Computed values

CsAg2VSeS3 (space group Ama2, orthorhombic); r2SCAN+rVV10; modulus of rigidity (G): 5 GPa; Young modulus: 13 GPa
TeSe (space group P3221, trigonal); HSE06+D3; volume per atom: 27.9 Å³/atom
monoclinic perovskite BiScO3; HSE06 with spin-orbit coupling; calculated E_g: 3.61 eV
Li2FeAlO4 (111) (space group C2221, orthorhombic); r²SCAN (remark: may be polar); surface energy: 1.41 J/m^2
Ga3SnRu4(BO3)8 (space group P-1, triclinic); r²SCAN; volume per atom: 9.1 Å³/atom
AcSb (space group Fm-3m); HSE06; calculated smallest valence-to-conduction band separation at the same k-point: 0.63 eV; calculated band gap with SOC: 0.00 eV
RbCd2AlTe4 (100) (space group I-42m, tetragonal); r2SCAN+rVV10; ionisation energy: 5.48 eV
TiB2 (space group I41/amd, tetragonal); r²SCAN; density: 4.55 g/cc; cohesive energy: 6.78 eV per atom; electronic density of states at the Fermi level N(E_F): 0.048 per eV per atom [experiment: TiB2 (P6/mmm): density 4.5 g/cm³ (whisker), cohesive energy 1860 kJ/mol]
Al7C3N3 (space group P63mc, hexagonal); r²SCAN; density: 3.08 g/cc; energy above the convex hull of competing phases: 110 meV per atom; cohesive energy: 5.56 eV per atom; electronic density of states at the Fermi level N(E_F): 0.10 per eV per atom [experiment: density 3.046 g/cm³]
Hf2N2Se (space group P-3m1, trigonal); HSE06; volume per atom: 15.0 Å³/atom
Sr2CdS2F2 (103) (space group P42/nmc, tetragonal); r²SCAN; surface energy: 0.67 J/m^2
CaPbGe (space group Cmcm), (131) surface; r²SCAN (remark: perhaps lowered by a distortion); surface energy: 0.42 J/m^2
Be4PTe2I (space group I-42m); HSE06; calculated E_g: 2.32 eV
PtSnS4 (space group P-3m1, trigonal); r2SCAN+rVV10; ΔH_f: -0.48 eV per atom
K2InCr2HfSe8 (space group C2/m, monoclinic); r²SCAN; modulus of rigidity (G): 18 GPa; Young modulus: 47 GPa
Ba2ZnS3 (012) (space group Pnma, orthorhombic); r²SCAN; surface energy: 0.47 J/m^2
Bi12RhTa2TcO28 (110) (space group P1, triclinic); r²SCAN (remark: perhaps lowered by a distortion); surface energy: 0.56 J/m^2
Ca2TiO4 (110) (space group I4/mmm, tetragonal); r2SCAN+rVV10 (remark: may be polar); surface energy: 2.89 J/m^2
HfTaFeCoAs2 (space group Pmn21, orthorhombic); r²SCAN; modulus of rigidity (G): 100 GPa; Young modulus: 255 GPa
SrBi2B4O10 (space group P-1, triclinic); r²SCAN; bulk modulus: 59 GPa
Li2HgSiSe4 (space group P21, monoclinic); r2SCAN+rVV10; density: 4.84 g/cc; energy above the convex hull of competing phases: -7 meV per atom; cohesive energy: 3.27 eV per atom
Ba2Si2Te (space group I-42d, tetragonal); r2SCAN+rVV10; density: 3.89 g/cc; energy above the convex hull of competing phases: 193 meV per atom; cohesive energy: 4.24 eV per atom
Y2Ge5 (space group Pmmn, orthorhombic); r²SCAN; net magnetic moment μ: 0.00 μB/atom
HfFeAl (space group Imma); r²SCAN; average formation energy E_f for a vacancy set: 2.68 eV